formula  space group  case  theory  remark  result
Ga3AsSe3Te3  R3m  -  LDA  -  ΔHf -0.25 eV atom⁻¹
Ga1 N6 Sc5  Pmmm, #47  -  HSE06  -  computed energy gap 1.35 eV
Al2AsSb  R3m  +1% uniaxial strain along [11-20], other dimensions held  CAM-B3LYP  -  computed energy gap 3.71 eV
Ba2 F6 Mg1  I4/mmm, #139  -0.75% biaxial strain parallel to (001)  PBEsol  -  frequency of the lowest Γ-point optical mode (negative values denote imaginary frequencies) 76.72 cm⁻¹; ⟨ε∞⟩ 2.567; direction-averaged n(0) 1.602; birefringence (ne − no) -0.012
Ga5 Rh1 Sc1  P4/mmm, #123  -  PET-OMat-S (machine-learned potential)  -  volume 17.4 A^3/atom
AgHg2InTe4  I-42m  -  LDA  -  ΔHf -0.17 eV atom⁻¹
Ag1 Ba1 Ga1 Zn2  Imm2, #44  pressurized to 4 GPa  vdW-DF2  -  volume 23.9 A^3/atom
Ge2 Ni6 Si1  P-62m, #189  +1% biaxial strain parallel to (0001)  PBEsol  -  lattice strain perpendicular to the (0001) planes -2.245 %
B1 Ca1 N1 Pt1  P4/nmm, #129  -  PBEsol  -  electronic density of states near the Fermi level (within about 0.2 eV) 0.147 states/eV per atom; shear modulus (VRH average) 73.58 GPa; VRH Young's modulus 190.1 GPa; elastic constant C11 219.3 GPa; elastic constant C12 124.4 GPa; elastic constant C13 102.5 GPa
Ni2 Si2 Zr1  I4/mmm, #139  -  HSE06  -  computed energy gap 0.00 eV
Al3AsSb2  P3m1  -  r²SCAN  without LO-TO splitting  maximum zone-center phonon frequency (no LO-TO splitting) 361 cm⁻¹
Hf1 N2 Zn1  I-42d, #122  -  PBEsol  -  bulk modulus K 154 GPa
Al1 La1 Y1 Zn1  F-43m, #216  -  PET-MAD-S 1.6 (machine-learned potential)  -  frequency of the lowest Γ-point optical mode (negative values denote imaginary frequencies) 102.2 cm⁻¹
NbV2Mo  F-43m  -  PET-OMAD-S (machine-learned potential)  -  frequency of the lowest Γ-point optical mode (negative values denote imaginary frequencies) 179.0 cm⁻¹
B2 Fe1 Ir1 Sr1  I-4m2, #119  -  PBEsol  -  volume 15.0 A^3/atom
Ag2 La1 Si2  P4/mmm, #123  -  r²SCAN  -  out-of-plane (c-axis) ρλ product 9.412 10⁻¹⁶ Ω m²